Simulation summary

formula; case; theory; remark; result
bare Co(0001) surface; "surface Co atom (bonded to 9 Co, and to 2 C of the adsorbate; 0.1 Å above the adsorbate-free surface's top heavy atom) beside intact adsorbed CoCp2, coverage 1.19 × 10¹⁴ cm⁻²"; r²SCAN ΔSCF on r²SCAN+rVV10 geometries; "its lab check passed, but had no case like this; partly dissociated, with a bond stretched by over 18%; at best metastable, as a reacted form is lower; about the mean of a spin-split line"; "binding energy offset of the cobalt 2p3/2 photoemission peak from the substrate's own peak -0.12 eV; Co 2p3/2 initial-state shift vs. the substrate line -0.10 eV; core-hole screening contribution to the Co 2p3/2 BE shift relative to the substrate signal -0.02 eV"
Ir(111) slab with a p(2×2) array of O adatoms in threefold fcc positions (¼ monolayer); Co atom (bonded to H, 5 C and Co) of intact adsorbed dicobalt hexacarbonyl tert-butylacetylene, coverage 0.98 × 10¹⁴ cm⁻²; RPBE ΔSCF on r²SCAN+rVV10 geometries; "not checked against measurements; at best metastable, as a reacted form is lower; less sure for a transition metal in a compound"; core-level Co 2p3/2 binding-energy shift (relative to Co bonded to 5 C and Co in gaseous CCTBA, after adding the adsorbate-free surface's work function) -1.39 eV
clean (100)-oriented TiN surface; Co atom (bonded to 3 C and H, and to N of the surface) of intact adsorbed CoCp(CO)2, coverage 0.86 × 10¹⁴ cm⁻²; RPBE ΔSCF on r²SCAN+rVV10 geometries; "not checked against measurements; partly dissociated, with a bond stretched by over 18%; less sure for a transition metal in a compound"; core-level Co 2p3/2 binding-energy shift (relative to Co bonded to 7 C in gaseous CoCp(CO)2, after adding the adsorbate-free surface's work function) -4.43 eV
bare Ni(111) surface; "Co atom (in C6H5CoO; bonded to 6 C, and to 2 Ni of the surface) of the adsorbed product of the step CoCp(CO)2 → Co(C5H5)(CO)* + CO*, coverage 1.20 × 10¹⁴ cm⁻²"; PBEsol ΔSCF on r²SCAN+rVV10 geometries; "not checked against measurements; the product may have lower forms; about the mean of a spin-split line; less sure for a transition metal in a compound"; core-level Co 2p3/2 binding-energy shift (relative to Co bonded to 7 C in gaseous CoCp(CO)2, after adding the adsorbate-free surface's work function) -2.49 eV